DFT results

[GGA-PBEsol] Ba4P2O (space group Cmce) (remark: without LO-TO splitting): maximum zone-center phonon frequency (no LO-TO splitting) = 385 1/cm
[r²SCAN] SnInCu (space group R-3m): ΔHf = -0.01 eV/atom
[PET-MAD-S 1.6+D3(BJ) (machine-learned potential)] wurtzite ZnSe (space group P6_3mc): directionally averaged lattice thermal conductivity κL at room temperature = 20.73 W m⁻¹ K⁻¹, basal-plane (⊥ c) lattice thermal conductivity at room temperature = 20.71 W m⁻¹ K⁻¹, phonon thermal conductivity along the c-axis at room temperature = 20.78 W m⁻¹ K⁻¹, Tr(κL)/3 at room temperature with zero isotopic mass variance = 21.91 W m⁻¹ K⁻¹ [experimental value: ZnSe (F-43m): thermal conductivity 18 W/(m K) (300 K, CVD material); ZnSe (cubic, F-43m): thermal conductivity 18 W/(m K) (single crystal)]
[GGA-PBEsol] Ga6Ag2SrBa (space group Amm2): K0 = 59 GPa
[GGA-PBEsol] Cd2PbSnSeTe3 (space group Pm) (remark: doubtful): average electronic part of the relative permittivity = 12.30, directionally averaged long-wavelength refractive index = 3.506
[rVV10] AgHS (space group Aem2), -1.5% biaxial strain in the (100) plane: lowest zone-center optical phonon frequency (negative if imaginary) = 48.68 1/cm
[HSE] K6O2S (space group P-31m), at 1.5 GPa: theoretical minimum direct energy gap = 2.072 eV
[HSE] Na2CsBN2 (space group I4/mmm): theoretical density = 3.598 g/cm3, average distance from each atom to its closest neighbor = 2.042 Å, lattice constant a = 4.495 Å, unit cell dimension c = 9.944 Å, mean bond length between the Cs site and its 20 nearest neighbours = 3.357 Å
[GGA-PBEsol] InBNAs (space group R3m): K0 = 121 GPa
[GGA-PBEsol] Zn2STe (space group P-4m2): mean atomic volume = 23.3 Å^3/atom
[r2SCAN+D3(BJ)-ATM] CaAg3Si2 (space group Cmmm): mean atomic volume = 18.4 Å^3/atom
[optB88-vdW] MoVSi3Ge (space group Cm), +4.5% biaxial strain in the (100) plane, other dimensions held: density of states N(E) averaged over approximately EF ± 0.2 eV = 0.402 states/eV per atom
[r²SCAN] Na3KCs2F6 (space group C2): conduction-band effective mass = 0.54 m_0
[GGA-PBEsol] InLaSe2 (space group P2_1/m): lowest zone-center optical phonon frequency (negative if imaginary) = 51.89 1/cm
[rVV10] Zr2HfSe3Te3 (space group P3m1): lowest zone-center optical phonon frequency (negative if imaginary) = 19.03 1/cm
[r2SCAN+rVV10] HfCd2O4 (space group C2/m): theoretical minimum direct energy gap = 2.374 eV